{"formula": "PaPuBr5", "sg": "P2_1/m, no. 11", "xc": "r2SCAN+rVV10", "formation enthalpy [eV per atom]": -1.71}
{"formula": "Sr3MnN3", "sg": "P63/m", "case": "(10-10) surface, ending in Sr over N and Sr", "xc": "r²SCAN", "γ_surf [J/m^2]": 0.77}
{"formula": "zinc selenide (ZnSe)", "case": "Ni_i diffusion, zinc-blende, net charge 0", "xc": "HSE", "remark": "this method missed its lab check", "E_mig for diffusion in three dimensions [eV]": 0.51}
{"formula": "TiZrCu", "sg": "I4/mmm, no. 139", "case": "random solid solution", "xc": "r²SCAN", "formation enthalpy [eV per atom]": -0.09}
{"formula": "SnB5O7F3", "sg": "Cmc2_1, no. 36", "case": "(010) slab, terminated by 2 F over F", "xc": "r²SCAN", "computed band gap at the surface [eV]": 4.39}
{"formula": "YPd5Al2", "sg": "I4/mmm, no. 139", "case": "dilute solid solution of tin", "xc": "r²SCAN", "remark": "it replaces Y; with a chemical potential of -2.23 eV for the replaced atom", "heat of solution with respect to the pure elemental solute [eV]": -0.31}
{"formula": "magnesium orthoborate (Mg3(BO3)2)", "sg": "Pnnm, no. 58", "case": "V_O center, 8h site at (0.2, 0.7, 0.36)", "xc": "r2SCAN with HSE06 band edges", "transition level ε(+2/0) measured from the VBM [eV]": 3.78, "transition level ε(+2/0) measured down from the CBM [eV]": 3.49, "acceptor ionization energy (0/-1) [eV]": 6.24, "transition level ε(0/-1) measured down from the CBM [eV]": 1.03, "transition level ε(-1/-2) measured from the VBM [eV]": 6.45, "transition level ε(-1/-2) measured down from the CBM [eV]": 0.82}
{"formula": "Ti3RhN", "sg": "Cmcm, no. 63", "case": "neutral V_N center, μ_N at the N-rich limit", "xc": "r²SCAN", "defect formation energy (no ionic relaxation) [eV]": 4.73, "Δμ_tot [Bohr magnetons]": 0.0}
{"formula": "ScCu4Sn", "sg": "F-43m, no. 216", "case": "neutral V_Sn center, μ_Sn at the Sn-rich limit", "xc": "r²SCAN", "remark": "ends as Cu on Sn's site beside a vacancy of Cu", "energy of formation [eV]": -0.42}
{"formula": "Ca3BiO6", "sg": "R-3, no. 148", "xc": "r²SCAN", "magnetic moment per atom [μ_B/atom]": 0.10}
{"formula": "Nb2Se9", "sg": "P-1, no. 2", "case": "V_Se center, Wyckoff 2i, at 0.23 0.43 0.09 in direct coordinates", "xc": "HSE", "remark": "further charges may be stable; From another starting structure this defect rearranged the whole cell, so a lower form exists, its energies are upper limits, and its levels may be wrong", "transition level ε(+1/0) measured from the VBM [eV]": 0.41, "donor ionization energy (+1/0) [eV]": 1.07, "transition level ε(0/-2) measured from the VBM [eV]": 1.20, "transition level ε(0/-2) measured down from the CBM [eV]": 0.28}
{"formula": "zirconium diselenide (ZrSe2)", "sg": "R-3m, no. 166", "xc": "r2SCAN+rVV10", "E_exf per unit area [meV/Å²]": 16.6, "E_exf [meV per atom]": 69, "exfoliation energy from a more stable stacking [meV/Å²]": 19.0, "single-layer ionization energy (IE) [eV]": 5.98}
{"formula": "LaCuGa3", "sg": "I4mm, no. 107", "xc": "r²SCAN", "formation enthalpy [eV per atom]": -0.61}
{"formula": "C2H3CuN4S", "sg": "P2_1/c, no. 14", "case": "(100) slab, terminated by H (out of CH) over C (out of CH) and 2 H", "xc": "r2SCAN+rVV10", "computed band gap at the surface [eV]": 2.25}
{"formula": "SrGaAlTe4", "sg": "P4/nbm, no. 125", "case": "(210) slab, terminated by Te over Sr (out of SrGaAl), Te, Te, GaAl (out of SrGaAl) and Te, from the bulk band edges", "xc": "r2SCAN+rVV10", "ionization potential (IP) [eV]": 4.61}
{"formula": "SrMo0.5Cr0.5O4", "sg": "I4_1/a, no. 88", "case": "random solid solution", "xc": "r²SCAN", "E_mix [meV per atom]": 4.7, "interaction parameter Ω [eV per shared site]": 0.113, "mass per unit volume [g cm⁻³]": 4.37, "unit-cell volume increase over the Vegard value [%]": 0.3}